Within a mean-field microkinetic model on r2SCAN+rVV10//rev-vdW-DF2 (worse than guessing on published processes), thermal ALD of TaN on N-terminated ε-TaN(10-11) from Ta(CH₃)₃Cl₂, then (CH₃)₃CNH₂ (doses: 10 Pa for 2 s then 100 Pa for 10 s, with 5 s purges) (remark: this model missed its lab check; the model lacks some of a nitride's states, so a lack of growth may be false; growth from the precursor alone may be false; the model has no sink for the precursor's carbon, so any that stays limits growth; no growth of TaN, with solid C favoured; that may be false, as this functional puts deposition too far uphill) is found to have a net growth per cycle (GPC) of N at 100 °C of 0.00 atoms/nm², a net growth per cycle (GPC) of Ta at 100 °C of 0.0054 atoms/nm², a net growth per cycle (GPC) of N at 200 °C of 0.00 atoms/nm², a net growth per cycle (GPC) of Ta at 200 °C of 0.00 atoms/nm², a net growth per cycle (GPC) of N at 300 °C of 0.00 atoms/nm² and a net growth per cycle (GPC) of Ta at 300 °C of 0.0078 atoms/nm².
thermal ALD of TiN on N/Ti-terminated TiN(100) from Ti(N(CH3)2)3Cp, then (CH3)3CNH2 (doses: 10 Pa for 2 s then 100 Pa for 10 s, with 5 s purges) was studied in a mean-field microkinetic model on optB88-vdW//rev-vdW-DF2 (worse than guessing on published processes) (remark: this model missed its lab check; the model lacks some of a nitride's states, so a lack of growth may be false; growth from the precursor alone may be false; the model has no sink for the precursor's carbon, so any that stays limits growth; unlimited, CVD-like growth from an endless supply of gas, off the film's composition, with solid TiC favoured), where its net growth per cycle (GPC) of N at 400 °C equals 0.62 atoms/nm² and its net growth per cycle (GPC) of Ti at 400 °C equals 1.5 atoms/nm².